SiCl$_{4}$ on am-SiO$_{2}$ with a surface Si-CH$_{3}$ concentration of 4.1×10¹⁴ cm⁻² (coverage 0.69 per nm², intact) was studied in r2SCAN+rVV10 (remark: one small patch, and a learned potential made the glass; at best metastable, as a reacted form is lower in r2SCAN+rVV10), where its net Bader charge on the adsorbate equals 0.01 e and its vacuum level shift on adsorption equals 0.05 eV. an additional CO on Ir(111) already covered with 5.8 CO/nm² (1.03 nm² cell) was studied in rev-vdW-DF2, where its net Bader charge on the adsorbate equals -0.12 e, its work function change on adsorption equals 0.07 eV and its highest harmonic wavenumber of the adsorbate equals 1996 cm-1. Ta(NH2)Cp(CO)3 adsorbed on N-terminated ε-TaN(10-11) was studied in rev-vdW-DF2, where its net Bader charge on the adsorbate equals -2.30 e, its work function change on adsorption (one adsorbate per 1.96 nm²) equals -0.36 eV and its highest harmonic wavenumber of the adsorbate equals 3451 cm-1. ZnMe2 adsorbed on hydroxylated α-Al2O3(0001), with 15.3 bridging OH per nm² (coverage 0.73 per nm², intact) was studied in r2SCAN+rVV10, where its net Bader charge on the adsorbate equals -0.02 e and its vacuum level shift on adsorption equals 0.49 eV. Ru(acac)3 adsorbed on Ru(0001) precovered with 1.3 acac per nm² (1.59 nm² cell, acac: acetylacetonate) was studied in rev-vdW-DF2, where its net Bader charge on the adsorbate equals -1.07 e, its work function change on adsorption equals -0.76 eV and its highest harmonic wavenumber of the adsorbate equals 3099 cm-1. iPrOH adsorbed on bare monoclinic HfO2(-111) (coverage 0.76 per nm², intact) was studied in r2SCAN+rVV10, where its net Bader charge on the adsorbate equals 0.00 e and its vacuum level shift on adsorption equals -0.53 eV. Within r2SCAN+rVV10, HF adsorbed on TiN(111), with a full layer of NH in the places of the next N (coverage 1.08 per nm², intact) (remark: an idealized termination) is found to have a net Bader charge on the adsorbate of -0.07 e and a work function change on adsorption of 0.76 eV. Within rev-vdW-DF2, SiH$_{3}$SiHSiH$_{3}$(ads) on the mixed Mo–Si termination of tetragonal MoSi$_{2}$(110) (remark: an adsorbate has partly split; some starts fell apart, so it may be short-lived) is found to have a net Bader charge on the adsorbate of -0.58 e, a work function change on adsorption (one adsorbate per 1.25 nm²) of 0.13 eV and a highest harmonic wavenumber of the adsorbate of 2122 cm-1.